1. IPA adsorbed on bare Pt(111), not dissociated, surface concentration 0.94E14 cm-2: r2SCAN+rVV10 net Bader charge on the adsorbate 0.12 e, work function change on adsorption -1.00 eV